Calculations on CsAsO₂ [C2/c] with r²SCAN+rVV10 yield a main component Vzz of the arsenic EFG tensor of -29.48 10²¹ V/m², an EFG asymmetry parameter η at As of 0.75, a ν_NQR(⁷⁵As) of 120.8 MHz and a nuclear quadrupole coupling constant (NQCC) of ⁷⁵As of 221.7 MHz.
Calculations on Na3AlAs2 [Ibam] with r²SCAN+rVV10 yield a main component Vzz of the arsenic EFG tensor of -8.17 10²¹ V/m², an EFG asymmetry parameter η at As of 0.24, a ν_NQR(⁷⁵As) of 31.0 MHz and a nuclear quadrupole coupling constant (NQCC) of ⁷⁵As of 61.4 MHz.
With r²SCAN+rVV10, we obtain for PdAsSe [P2₁3] a main component Vzz of the arsenic EFG tensor of 15.30 10²¹ V/m², an EFG asymmetry parameter η at As of 0.00, a ν_NQR(⁷⁵As) of 57.5 MHz and a nuclear quadrupole coupling constant (NQCC) of ⁷⁵As of 115.1 MHz.
Calculations on RhAsO [P2₁2₁2₁] (element: As) with PBE yield a main component Vzz of the arsenic EFG tensor of 25.79 10²¹ V/m², an EFG asymmetry parameter η at As of 0.32, a nuclear quadrupole coupling constant (NQCC) of ⁷⁵As of 193.9 MHz and a ν_NQR(⁷⁵As) of 98.6 MHz.
With r²SCAN+rVV10, we obtain for As₂O₃Te₂Cl₈ [I4₁/amd] a main component Vzz of the arsenic EFG tensor of -29.10 10²¹ V/m², an EFG asymmetry parameter η at As of 0.00, a ν_NQR(⁷⁵As) of 109.4 MHz and a nuclear quadrupole coupling constant (NQCC) of ⁷⁵As of 218.8 MHz.
Calculations on CsAlAs2 [P42/mnm] with r²SCAN+rVV10 yield a main component Vzz of the arsenic EFG tensor of 26.61 10²¹ V/m², an EFG asymmetry parameter η at As of 0.31, a ν_NQR(⁷⁵As) of 101.65 MHz and a nuclear quadrupole coupling constant (NQCC) of ⁷⁵As of 200.12 MHz.
Calculations on K₂As₂P [C2/m] (element: As) with PBE yield a main component Vzz of the arsenic EFG tensor of -29.74 10²¹ V/m², an EFG asymmetry parameter η at As of 0.48, a nuclear quadrupole coupling constant (NQCC) of ⁷⁵As of 223.63 MHz and a ν_NQR(⁷⁵As) of 116.12 MHz.
With r²SCAN+rVV10, we obtain for RhAs₂ [P2₁/c] a main component Vzz of the arsenic EFG tensor of -15.04 10²¹ V/m², an EFG asymmetry parameter η at As of 0.61, a ν_NQR(⁷⁵As) of 59.92 MHz and a nuclear quadrupole coupling constant (NQCC) of ⁷⁵As of 113.1 MHz.